Simulation summary

Interstitial H (Hᵢ) diffusion in ordered Hf₀.₅Zr₀.₅O₂ in Pc, no. 7 (an ordered alloy, path: the lowest for long-range travel within one plane, charge +1) was studied in HSE06 (remark: not checked against measurements), where its migration barrier equals 0.86 eV.
grain boundary diffusion of F along the Σ5 (210)[001] symmetric tilt grain boundary in fcc Al was studied in PBEsol (remark: the same calculation in r2SCAN missed its lab check), where its migration barrier of the pair of substitutional F and a vacancy on Al sites (along [001]) equals 0.49 eV, its migration barrier of the pair of substitutional F and a vacancy on Al sites (along [1-20]) equals 0.49 eV, its migration barrier of the interstitial F (along [001]) equals 0.22 eV and its migration barrier of the interstitial F (along [1-20]) equals 0.35 eV.
Within r2SCAN-D4//ωB97X-D3(BJ), gaseous WCl5(OH2)⁻ (triplet, anion of: aquapentachlorotungsten) (remark: the singlet is spin-contaminated, so the true gap is probably about twice this) is found to have an electronic energy of the singlet relative to the triplet of 0.33 eV.
Within DD-RSH-CAM, S on a lattice site (S(C)) in diamond (carbon) is found to have a highest stable charge of 2 e and a lowest stable charge of -1 e.
A surface N atom (bonded to 2 H and Si, and to Hf of the adsorbate; donating an H bond to N; 0.1 Å below the adsorbate-free surface's top heavy atom; one of 3 alike) beside the adsorbed product of the step Hf-N-H* + SiH2Cl2 → Hf-N-SiH2Cl* + HCl (earlier: HfCl4 binds at N-H and loses Cl as HCl, then NH3 replaces the grafted group's Cl with NH2, releasing HCl (three times)) on β-Si₃N₄(0001) surface with 6.0 NH₂ and 6.0 NH groups per nm² (0.67 nm⁻² coverage) was studied in r2SCAN ΔSCF on r2SCAN+rVV10 geometries (remark: its lab check passed, but had no case like this; the product may have lower forms), where its core-level N 1s binding energy (from the vacuum level of the adsorbate-free surface, calibrated to one measured line) equals 402.39 eV, its core-level N 1s binding-energy shift (relative to the substrate's own line) equals 1.97 eV, its initial-state part of the N 1s shift (relative to the substrate's own line) equals 1.31 eV and its final-state (screening) part of the N 1s shift (relative to the substrate's own line) equals 0.66 eV.
Ti6/Ru(0001) (most stable isomer not lying flat on the surface) was studied in r2SCAN+rVV10, where its shortest Ti-Ti distance within the cluster equals 2.56 Å, its shortest distance to a surface Ru atom equals 2.31 Å, its net Bader charge on the cluster equals 4.44 e, its net Hirshfeld spin moment on the cluster equals 3.1 μB and its adhesion energy against the free cluster frozen in this shape (positive if bound) equals 21.23 eV.
missing N atom near the interface of a Si₄O₅N₂ film on Si(001) (a-Si₄O₅N₂ side, 0.1 Å from interface 2, site with 3 Si nearest neighbors) was studied in TASK (remark: one site in one model; shallow levels aren't counted; the defect moves or rebonds away from this site; includes a wider rearrangement of the stack), where its stable charge with the Fermi level at the VBM of Si equals 1 e and its stable charge with the Fermi level at the CBM of Si equals -1 e.
the gas-phase reaction BiCl2(NH2) → BiCl2 + NH2 was studied in CCSD(T)//PBE0-D3(BJ) (remark: not checked against measurements), where its bond dissociation enthalpy at 298 K equals 234.3 kJ/mol.
Fe on Al's site in NiAl in Pm-3m was studied in PBEsol + defect scattering theory (remark: not checked against measurements; the functionals differ widely), where its residual resistivity in the dilute limit equals 6.08 μΩ cm per at.%.
Ca and Ta co-doped wurtzite GaN (25% and 12.5% of cation sites, respectively) (fully relaxed Ga₃₀Ca₁₂Ta₆N₄₈ supercell, one special quasi-random structure) was studied in r2SCAN+rVV10, where its volume per cation site equals 26.33 Å³, its c/a ratio equals 1.611 and its mean internal parameter u equals 0.3838.
the originally bare (10-10) face of wurtzite-type ZnO after uptake of 0.7 HCl molecules per square nanometer (simulation cell with a 1.34 nm² cross-section parallel to the surface) was studied in HSE06//r2SCAN+rVV10, where its highest occupied level of the slab (relative to vacuum) equals -6.86 eV and its lowest unoccupied level of the slab (relative to vacuum) equals -4.30 eV.
the ionization equilibrium [Co(OH)₃(H₂O)]⁻ ⇌ H⁺ + [Co(OH)₄]²⁻ in water was studied in ωB97M-V/C-PCM//B3LYP-D4 with no outer waters and a literature proton hydration energy (remark: the same calculation in ωB97M-V/SMD missed its lab check), where its pKa at 25 °C equals 19.3.
Within HSE06, one N atom replacing one O atom in amorphous In-Ga-Zn oxide (In:Ga:Zn atomic ratio 1:3:2) (O site, originally CN = 3 with r(O–Ga) = 1.87, 1.87, 1.88 Å) (remark: a learned potential made the glass; not checked against measurements, and a related check on crystals missed; one site in one model) is found to have a transition level above valence band (+1/-1) of 1.51 eV.
A pair made of an interstitial H atom and substitutional Si on the In site (Hᵢ–Si(In)) in CuAu-I ordered In₀.₅Ga₀.₅As in P-4m2, no. 115 (ordered alloy, ground-state structure in each charge state) was studied in r2SCAN (remark: the pair may not be bound; not checked against measurements), where its lowest principal value of the elastic dipole (positive if it expands the crystal) (charge +2, Fermi level at the valence band top) equals -3.7 eV, its middle principal value of the elastic dipole (positive if it expands the crystal) (charge +2, Fermi level at the valence band top) equals 1.8 eV and its highest principal value of the elastic dipole (positive if it expands the crystal) (charge +2, Fermi level at the valence band top) equals 5.9 eV.
Within scalar-relativistic r2SCAN, an isolated pair of neutral V and Xe atoms (lowest electronic state found, spin-unrestricted) is found to have a net number of unpaired spins (1.3 Å apart) of 5, a net number of unpaired spins (1.4 Å apart) of 5, a net number of unpaired spins (1.5 Å apart) of 5, a net number of unpaired spins (1.6 Å apart) of 5, a net number of unpaired spins (1.8 Å apart) of 5 and a net number of unpaired spins (2 Å apart) of 5.
Within RPBE, SnAgLi₂ in F-43m, no. 216 (remark: not checked against measurements) is found to have a squared Drude plasma energy of 39.0 eV².